Calculated properties

| Compound | Space group | Case | Functional | Remark | Result |
|---|---|---|---|---|---|
| monoclinic Co₃Ni₈(100) slab | C2/m | slab thickness = 11.3 Å | HSEsol | doubtful: it includes the strain energy of another functional's geometry | surface formation energy 2.19 J m⁻² |
| tetragonal BaSr₂Zn(110) slab | P4mm | slab thickness = 5.7 Å | DFT-r2SCAN | - | vacuum work function 2.58 eV |
| BaMo6Te8 | R-3 | neutral C interstitial, 30-atom cell, from the pure elements | DFT-PBEsol | - | defect formation energy 2.78 eV |
| hexagonal Yb₇Au₃ | P6₃mc | Y incorporated on the Yb sublattice (Y_Yb) (site 1 of 3), sublattice concentration 1/28 | DFT-PBEsol | doubtful: two programs disagree under PBEsol | energy of substitution 0.12 eV |
| Sc₂InS | - | slab model of the (112̄0) surface, ~9 Å thick, indexed on the ordered crystal's axes, outermost S replaced by Se | DFT-PBEsol | - | vacuum work function 3.15 eV |
| orthorhombic YIrZn(100) slab | Cmcm | slab thickness = 4.1 Å | HSEsol | - | calculated VBM–CBM gap 0.00 eV |
| Ag2Cr2SnS6 | C2/m | - | DFT-PBEsol | - | average electron effective mass 0.80 m_0 |
| wolframite-type gallium tantalate(010) slab | - | slab thickness = 11.2 Å | SOGGA | - | calculated minimum direct band gap 3.169 eV |
| Zr2MoGe6 | C222 | neutral Mo vacancy, 36-atom cell, from the pure elements | DFT-HSE06 | doubtful: it includes the strain energy of another functional's geometry | defect formation energy 2.73 eV |
| LaRhNP | P4/nmm | (100) surface, 7.8 Å film | DFT-HSE06 | - | electronic density of states near the Fermi level (within about 0.2 eV) 0.315 states/eV per atom |
| tetragonal Au₂Sn(101) slab | I4/mmm | slab thickness = 6.8 Å | DFT-r2SCAN | - | electronic density of states near the Fermi level (within about 0.2 eV) 0.335 states/eV per atom |
| orthorhombic tungsten(VI) oxide | Pbcm | vanadium incorporated on the W sublattice, sublattice concentration 1/8 | LDA+U | doubtful: the moment doesn't fit the electron count, so bands are partly filled on this k-mesh | M_tot per cell 0.633 μB; maximum local spin moment 0.063 μB |
| monoclinic gadolinium pyrogermanate | C2/m | neutral Ge vacancy (V_Ge), 33-atom simulation cell | DFT-r2SCAN | - | calculated maximum bandgap in the neighbourhood of the Fermi energy 2.215 eV; calculated E_gap (HOMO-LUMO) 1.236 eV |
| tetragonal Sc₃HfCu₂(110) slab | P4mm | slab thickness = 4.5 Å | DFT-HSE06 | - | electronic density of states near the Fermi level (within about 0.2 eV) 0.498 states/eV per atom; spin polarization near E_F 23.41 %; maximum local spin moment 0.134 μB |
| rhombohedral GaAl₃P₂As₂ | R3m | neutral F at an interstitial site (Fᵢ), 32-atom cell, chemical potentials of the pure elements | DFT (LDA) | doubtful: it includes the strain energy of another functional's geometry | defect formation energy -2.43 eV |
| tetragonal Sn₂Ge₃ | I4₁ | neutral antisite Sn on the Ge sublattice (Sn_Ge) (next to 3 Ge and 1 Sn), Sn-rich case, periodic cell with 30 atoms | TPSS | doubtful: it includes the strain energy of another functional's geometry | defect formation energy 0.22 eV |
| orthorhombic HfRhAs | Pnma | Ga incorporated on the As sublattice (Ga_As), sublattice concentration 1/8 | TM | doubtful: it includes the strain energy of another functional's geometry | energy of substitution 0.83 eV |
| trigonal titanium disilicide | P3₂12 | Ir incorporated on the Ti sublattice (Ir_Ti), sublattice concentration 1/9 | DFT-r2SCAN | - | unit-cell edge length a 4.685 angstrom; lattice parameter c 6.513 angstrom; average of the 10 shortest interatomic distances from the doping site 2.680 angstrom; relative change in volume per atom -1.410 % |
| orthorhombic TiWSi | Pnma | Nb incorporated on the Ti sublattice (Nb_Ti), sublattice concentration 1/8 | PET-OMAD-S (machine-learned potential) | - | energy of substitution 0.28 eV |
| IrSF | - | Ni incorporated on the Ir sublattice (Ni_Ir) in a sheet, sublattice concentration 1/12 | HSE12s | doubtful | EA 5.85 eV |
| CrCo2Ga | Fm-3m | - | BEEF-vdW | - | electronic density of states near the Fermi level (within about 0.4 eV) 1.032 states/eV per atom; spin polarization near E_F 76.06 %; maximum local spin moment 1.614 μB |
| rhombohedral scandium(III) telluride(0001) slab | R3̄c | slab thickness = 9.9 Å | DFT-r2SCAN | - | VBM depth below vacuum 5.77 eV |
| orthorhombic Cs₂SnBrI₃ | Immm | - | rMS-RPBEl | - | average electron effective mass 0.16 m_0 |
| tetragonal RaCd₂P₂ | I4/mmm | neutral Cd self-interstitial (Cdᵢ), 25-atom cell, chemical potentials of the pure elements | PET-MAD-S 1.6 (machine-learned potential) | - | defect formation energy 3.53 eV |
| InAuNiSn | P3m1 | neutral Ni vacancy (next to 2 Au and 6 Sn), 36-atom cell | DFT-r2SCAN | - | average outward displacement of the defect's nearest neighbors -0.033 angstrom; maximum displacement of a host atom from its unrelaxed position 0.061 angstrom |
| trigonal ZrSn₃S₇Se | P3m1 | neutral Li at an interstitial site (Liᵢ), 36-atom cell, chemical potentials of the pure elements | r²SCAN+D3(BJ) | - | defect formation energy -1.65 eV |
| tetragonal Pd₅BiSe₂ | I4/mmm | freestanding sheet, N = 2 layers | rVV10 | - | vacuum work function 4.79 eV |
| Hf2Zr2VS10 | C2/m | neutral S interstitial, 30-atom cell | r²SCAN+D3(BJ) | - | electronic density of states near the Fermi level (within about 0.4 eV) 0.132 states/eV per atom; spin polarization near E_F 80.06 %; M_tot per cell 2 μB; maximum local spin moment 1.522 μB |
| tetragonal Hf₅Fe₄Cu(110) slab | P4/mmm | slab thickness = 8.7 Å | DFT-r2SCAN | - | calculated VBM–CBM gap 0.00 eV |
| tetragonal Zr₂Nb₂Ta₄Si₃Ge | I4mm | - | AM05 | doubtful: it includes the strain energy of another functional's geometry | enthalpy of mixing ΔH_mix from the P4mm end members ZrNbTa₂Ge₂ and ZrNbTa₂Si₂ -3.519 meV atom⁻¹ |
| orthorhombic Rb₂TlBr₃(001) slab | Immm | slab thickness = 21.5 Å | DFT-PBEsol | - | calculated VBM–CBM gap 3.47 eV |
| monoclinic ZnBF₅ | C2/c | Bi incorporated on the Zn sublattice (Bi_Zn), sublattice concentration 1/4 | DFT-HSE06 | - | average of the 2 shortest interatomic distances from the doping site 2.241 angstrom; relative change in volume per atom 10.70 % |